1. W in place of Ti at the interface of C49-TiSi2(131) on Si(111), 1.3×10¹⁴ per cm²: HSE06 (remark: an idealized interface; the same calculation in r2SCAN failed its lab check) segregation energy (from the interior of C49-TiSi2) -1.26 eV, shift of the electron barrier (doped less clean) -0.03 eV
2. Immm Ti3B4(001) on Fd-3m ZnGa2O4(111): r2SCAN+rVV10 (remark: this method failed a lab check: work of separation) work of separation 2.84 J/m²
3. hcp Os(10$\bar{1}$0) deposited on hexagonal PtSn(10$\bar{1}$0): r2SCAN+rVV10 work of separation 3.35 J/m², shortest distance across 2.71 Å, contact potential 0.71 eV
4. orthorhombic Co$_2$Si(100) deposited on tetragonal Zn$_3$P$_2$(001): r2SCAN+rVV10 shortest distance across 2.10 Å, interface dipole 0.00 eV
5. P-for-As substitution at the TiN/In$_{0.5}$Ga$_{0.5}$As interface, TiN(001) ∥ In$_{0.5}$Ga$_{0.5}$As(001), at a coverage of 1.44 × 10¹⁴ atoms cm⁻²: HSE06 (remark: an idealized interface; the same calculation in r2SCAN failed its lab check on Si and Ge) energy relative to the main interface site (in place of As, in the interior of In0.5Ga0.5As) 0.10 eV, energy relative to the main interface site (in place of As, in the third atomic layer of In0.5Ga0.5As) 0.00 eV
6. amorphous Sn$_x$Ti$_{1-x}$O$_2$ (x = 0.9)/Si: r2SCAN (remark: a learned potential made the glass; this method failed its lab check) insulator density 5.752 g/cm³, insulator's optical permittivity 4.032
7. amorphous Nb$_{0.6}$Zr$_{0.4}$O$_{1.67}$N$_{0.42}$/4H-SiC: dielectric-dependent PBE0 (remark: a learned potential made the glass) computed insulator gap 3.825 eV
8. tetragonal Sn(110) deposited on rhombohedral Sr$_3$P$_2$O$_8$(01$\bar{1}$5): r2SCAN+rVV10 (remark: this method failed a lab check: work of separation) work of separation 0.42 J/m²
9. orthorhombic Pd$_2$B(010) deposited on SnSe(010) [Cmcm]: r2SCAN+rVV10 (remark: this method failed a lab check: work of separation) work of separation 1.12 J/m²
10. cubic BP(110)/tetragonal TmOI(001) heterointerface: r2SCAN+rVV10 with HSE06 band edges (remark: 4f levels left out) valence offset (film less substrate) 0.39 eV, conduction offset (film less substrate) -1.67 eV
11. LaAl0.5Lu0.5O3/AgNbO3 on BaTiO3(001): a dielectric-dependent hybrid + SOC hole barrier from the first layer into the second -0.651 eV, computed first layer's gap 6.482 eV, computed second layer's gap 2.238 eV
12. As in place of Si at the interface of NiSi2(110) on Si(110), 1.59×10¹⁴ per cm²: HSE06 (remark: a nearly equal site gives another shift; an idealized interface; the same calculation in r2SCAN failed its lab check) segregation energy (from the interior of Si) -0.61 eV, segregation energy (from the interior of NiSi2) -0.76 eV, partition energy (inside NiSi2 less inside Si) 0.15 eV, shift of the electron barrier (doped less clean) -0.32 eV